DFT results

Compound  Space group  Method  Result
ScZn2  P63/mmc  r²SCAN  states at the Fermi level 0.75 per eV per atom
PdTeIBr  No. 2  r²SCAN + spin-orbit coupling  valence spin splitting 0.00 meV; valence spin splitting coefficient α 0.00 eV Å; conduction spin splitting 0.00 meV; conduction spin splitting coefficient α 0.00 eV Å